With PBEsol, we obtain for hexagonal HgZnSe2 (space group P63mc) a C44 of 17.56 GPa, a Voigt-Reuss-Hill Poisson ratio ν_VRH of 0.347, a speed of sound (longitudinal, polycrystalline) of 3.435 km/s, a S-wave velocity of the polycrystalline material of 1.664 km/s and a Debye temperature derived from elastic moduli of 189.3 K. With LDA, we obtain for monoclinic Zn6SSe5 (space group Cm) a volume of 21.3 Å³ per atom.